Computed values

Q: What does rev-vdW-DF2 give for PbHg<sub>4</sub>Se<sub>4</sub>Te (space group I-4m2) (remark: doubtful: it includes the strain energy of another functional's geometry)?
A: The enthalpy of formation is -0.13 eV per atom.